* TaMoReSe₆, freestanding sheet: DFT-LDA calculated widest DOS gap near the Fermi level E_F 1.002 eV, calculated energy of the lowest unoccupied state relative to the highest occupied state 1.002 eV
* trigonal KAgRuCl₆ in P312, trigonal, neutral K self-interstitial, 27-atom cell: HSE06 hybrid DFT (remark: doubtful: the cells may be in different spin or electronic states, so their differences needn't come from the stated change) calculated widest DOS gap near the Fermi level E_F 1.054 eV